{"formula": "trigonal Al3NbTi2", "sg": "P-3m1", "case": "Nb-site Ta, 1 in 6", "xc": "SevenNet-l3i5 (machine-learned potential)", "substitutional energy [eV]": 0.16}
{"formula": "trigonal Ti3ZrC2", "sg": "P-3m1", "case": "C-site P (next to 6 Ti), 1 in 12", "xc": "r²SCAN", "length of lattice vector a [angstrom]": 6.302, "unit-cell edge length c [angstrom]": 5.121, "doped-site bond distance d_avg, averaged over the 6 nearest neighbours [angstrom]": 2.357, "ΔV_atom/V_atom [%]": 2.406}
{"formula": "tetragonal Sn3NiPd12", "sg": "P4/mmm", "case": "neutral interstitial N, 32-atom cell, from the pure elements", "xc": "r²SCAN", "formation enthalpy [eV]": 0.75}
{"formula": "tetragonal CuAu5Mn", "sg": "P4/mmm", "case": "neutral Mn self-interstitial, 28-atom cell", "xc": "GGA-PBEsol", "electronic DOS in a window of about ±0.4 eV centered on the Fermi energy [states/eV per atom]": 0.370, "DOS spin polarization near EF [%]": -26.61, "net spin magnetic moment per cell [Bohr magnetons]": 21.62, "largest atomic spin magnetic moment [Bohr magnetons]": 4.208}
{"formula": "tetragonal Ni2La2O5", "sg": "P42/m", "case": "(110)-oriented surface, 9.3 Å film", "xc": "GGA-PBEsol", "calculated band gap [eV]": 0.57}
{"formula": "NbRuP", "sg": "Pnma", "case": "(001) surface, 3.6 Å film", "xc": "HSE", "work function φ [eV]": 4.07}
{"formula": "tetragonal InPt6Cr", "sg": "P4/mmm", "case": "In-site Pb, 1 in 4", "xc": "GGA-PBEsol", "electronic DOS in a window of about ±0.4 eV centered on the Fermi energy [states/eV per atom]": 0.926, "DOS spin polarization near EF [%]": 45.37, "net spin magnetic moment per cell [Bohr magnetons]": 9.783, "largest atomic spin magnetic moment [Bohr magnetons]": 2.518}
{"formula": "LaFe", "sg": "R-3m", "case": "(11-20) surface, 5.9 Å film", "xc": "PBEsol+DMFT", "largest lasting magnetic moment of any d shell in the paramagnetic regime [Bohr magnetons]": 1.058, "largest instantaneous d-electron local moment [Bohr magnetons]": 2.056, "quasiparticle mass enhancement": 1.940}
{"formula": "orthorhombic Ni5PdFe3Mn", "sg": "Pmm2", "xc": "GGA-PBEsol", "enthalpy of formation [eV per atom]": 0.00}
{"formula": "Ni2Co6Fe", "case": "(001)-oriented slab, about 10 Å thick (on the ordered crystal's own axes), with Pd for the outermost Co", "xc": "GGA-PBEsol", "magnetic moment per atom [μB/atom]": 1.25}
{"formula": "Cu8Pd", "case": "(100)-oriented slab, about 12 Å thick ({110} on the underlying cubic axes)", "xc": "HSE", "remark": "doubtful", "work function φ [eV]": 4.34}
{"formula": "tetragonal Ga4Pt3RhCa2", "sg": "P-4m2", "case": "neutral interstitial C, 30-atom cell, from the pure elements", "xc": "HSE", "remark": "doubtful: it includes the strain energy of another functional's geometry", "formation enthalpy [eV]": 3.31}
{"formula": "cubic Mg2C (dimagnesium carbide)", "sg": "Fm-3m", "case": "Mg-site W, 1 in 32", "xc": "r²SCAN+D3(BJ)", "remark": "doubtful: it includes the strain energy of another functional's geometry", "substitutional energy [eV]": 3.67}
{"formula": "orthorhombic Pt3NiCo2Cr2", "sg": "Fmmm", "xc": "GGA-PBEsol", "remark": "doubtful", "magnetic moment per atom [μB/atom]": 0.28}
{"formula": "orthorhombic PtRh3La2P4", "sg": "C222", "case": "neutral antisite Pt on the Rh sublattice (4-fold site), 30-atom cell", "xc": "r²SCAN", "electronic DOS in a window of about ±0.4 eV centered on the Fermi energy [states/eV per atom]": 0.424}
{"formula": "Mg3TiNi4", "sg": "P4/mmm", "case": "Cu substituting for Ni (9-fold site), 1 in 16", "xc": "r²SCAN", "substitutional energy [eV]": 0.48}